First-principles data

Q: What does LDA give for Ta7Mo intermetallic (space group R-3m, rhombohedral)?
A: The density of states within about 0.2 eV of the Fermi energy is 1.143 states/eV per atom.

Q: What does r²SCAN give for K2CdPb intermetallic (space group Cmcm, orthorhombic) (remark: without LO-TO splitting)?
A: The highest phonon wavenumber at q = 0 (without LO–TO splitting) is 164 cm^-1.

Q: What does r²SCAN give for Mo2RuNiSi2 (molybdenum ruthenium nickel silicide) (space group F-43m, cubic)?
A: The a is 11.37 Å, the volumetric mass density is 7.373 g/cc and the average nearest-neighbor distance is 2.437 Å.

Task: estimate the HSE06 result for NiTa2Cl12 (nickel tantalum chloride) (space group P-1, triclinic) (remark: doubtful).
Answer: mh* (harmonic average over directions) 1.183 m_0

Q: What does HSE12 give for InGa3Al2As2Sb4 (space group P1, triclinic)?
A: The theoretical minimum direct band gap is 1.233 eV.

Q: What does SevenNet-0 (machine-learned potential) give for Co5Ni (space group Cmmm)?
A: The volume per atom is 10.9 A^3/atom.

Q: What does GGA-PBEsol give for ytterbium diiodide (space group Pnma, orthorhombic)?
A: The volumetric mass density is 6.563 g/cc, the average nearest-neighbor distance is 3.126 Å and the mean distance d_avg of the 7 nearest atoms from the Yb site is 3.182 Å.
When YbI2 (hexagonal, P-3m1) is measured, the density is 5.8 g/cm³.

Q: What does GGA-PBEsol give for ordered PbS0.25Se0.5Te0.25 (space group C2/m, monoclinic) (+0.75% biaxial strain in the (001) plane)?
A: The E_strain is 0.929 meV/atom and the direction-averaged in-plane stress σip (positive for tension) is 0.709 GPa.